Simulation summary

1. gaseous Cr(C15H22)(CO)3 (C15H22 has SMILES Cc1ccc2c(c1)C(C)(C)CCCC2C), from the solid, SG P212121, 4 formula units in the primitive cell: rev-vdW-DF2 dipole moment magnitude 6.78 D, average Cr–C bond length 2.087 Å
2. gaseous Nb(CH3N(CH3)NH)I4: ωB97X-D3(BJ) magnitude of the dipole moment 7.42 D
3. gaseous Ga(C2H5)2(OH): ωB97X-D3(BJ) magnitude of the dipole moment 1.93 D
4. gaseous MoO(CH3)2Cl2: ωB97X-D3(BJ) magnitude of the dipole moment 2.00 D
5. gaseous Sn(OH)(iPr-amd), name: (N,N'-diisopropylacetamidinato)(hydroxo)tin: ωB97M-V without VV10//ωB97X-D3(BJ) permanent electric dipole moment 4.67 D
6. gaseous GeH2(NH2)2: ωB97X-D3(BJ) magnitude of the dipole moment 0.62 D
7. gaseous Pr(C13H23)3 (C13H23 has SMILES C=C(C=C([CH2-])C(C)(C)C)C(C)(C)C), from the crystal with space group P-1, 2 formula units per primitive cell: rev-vdW-DF2 dipole moment magnitude 0.04 D, average Pr–C bond length 2.859 Å
8. gaseous Mo(SiBrF2)Br3: ωB97X-D3(BJ) magnitude of the dipole moment 2.75 D
9. gaseous Fe(C12H12) (C12H12 has SMILES c1c[cH-]c(CCc2ccc[cH-]2)c1), from the crystal with space group Pbca, 8 formula units per primitive cell: rev-vdW-DF2 dipole moment magnitude 0.62 D, average Fe–C bond length 2.026 Å
10. gaseous GeCl3SCH3: ωB97X-D3(BJ) magnitude of the dipole moment 2.40 D
11. gaseous MoH2Cl3: ωB97X-D3(BJ) magnitude of the dipole moment 0.75 D
12. gaseous RhO(MeCp): ωB97X-D3(BJ) magnitude of the dipole moment 5.31 D
13. gaseous Te(NHMe)(NEtMe), name: (ethylmethylamido)(methylamido)tellurium: ωB97M-V without VV10//ωB97X-D3(BJ) permanent electric dipole moment 1.67 D
14. gaseous Mo(CH2CHCH2)4: ωB97X-D3(BJ) magnitude of the dipole moment 0.01 D
15. gaseous W(CH3O)3Br2: ωB97X-D3(BJ) magnitude of the dipole moment 2.74 D
16. gaseous AgC10F7H10N2, the monomer of Ag3(C10H10F7N2)3 (C10H10F7N2 has SMILES CC(C)(C)c1cc(C(F)(F)C(F)(F)C(F)(F)F)n[n-]1), from the crystal with space group P21/c, 4 formula units per primitive cell, an ordered model of a disordered crystal: rev-vdW-DF2 dipole moment magnitude 4.18 D
17. gaseous Gd(bipy)(C6H9O2)3 (C6H9O2 has SMILES CCC(=O)C=C(C)[O-]), from the crystal, s.g. P21/c, 4 f.u./primitive cell, hypothetical packing copied from the Er compound: rev-vdW-DF2 dipole moment magnitude 6.29 D, average Gd–O bond length 2.338 Å, average Gd–N bond length 2.603 Å
18. gaseous Ru(CH3)Cl(CO)2: ωB97X-D3(BJ) magnitude of the dipole moment 2.60 D
19. gaseous PtH(GeH3)(CH3)2(cod), cod: 1,5-cyclooctadiene: ωB97X-D3(BJ) magnitude of the dipole moment 4.43 D
20. gaseous TaBr3Cl2: ωB97X-D3(BJ) magnitude of the dipole moment 0.01 D
21. single gas-phase pair of neutral Re and Os atoms, lowest state found, a positive value means Os is the positive end of the dipole: scalar-relativistic r2SCAN μ(R = 1 Å) -0.74 D, μ(R = 1.1 Å) -0.64 D, μ(R = 1.2 Å) -0.55 D, μ(R = 1.3 Å) -0.42 D, μ(R = 1.4 Å) -0.35 D, μ(R = 1.5 Å) -0.35 D
22. gaseous SiH2(N(CH3)2)(OOH): ωB97X-D3(BJ) magnitude of the dipole moment 1.14 D
23. gaseous BCl2OCH2CH3: ωB97X-D3(BJ) magnitude of the dipole moment 2.72 D
24. gaseous Pt(CH3CH2O)Cl(CO)2: ωB97X-D3(BJ) magnitude of the dipole moment 3.75 D
25. gaseous MoCp2I2: ωB97X-D3(BJ) magnitude of the dipole moment 8.01 D
26. gaseous RhH(Me-amd)F(CO)2, Me-amd: N,N'-dimethylacetamidinate: ωB97X-D3(BJ) (remark: a species has a lower, rearranged form) magnitude of the dipole moment 2.74 D
27. gaseous PH2SiHCl2: ωB97X-D3(BJ) magnitude of the dipole moment 1.81 D
28. gaseous Ta(NH2)3Cl2: ωB97X-D3(BJ) magnitude of the dipole moment 1.20 D
29. gaseous RhH(PH2)Cp(CO): ωB97X-D3(BJ) magnitude of the dipole moment 2.95 D
30. gaseous In(GeH2F)F2: ωB97X-D3(BJ) magnitude of the dipole moment 4.33 D
31. gaseous Fe(C7H5Cl2)(C5H5) (C7H5Cl2 has SMILES ClC(Cl)=C[c-]1cccc1), from the crystal with space group P21/c, 4 formula units per primitive cell: rev-vdW-DF2 dipole moment magnitude 2.31 D, lowest harmonic wavenumber 20 cm-1, average Fe–C bond length 2.035 Å
32. gaseous Ru(CO)2(tBu-dad), name: dicarbonyl(1,4-di-tert-butyl-1,4-diazabutadiene)ruthenium: ωB97M-V without VV10//ωB97X-D3(BJ) (remark: a ground state's spin is unsure) permanent electric dipole moment 3.22 D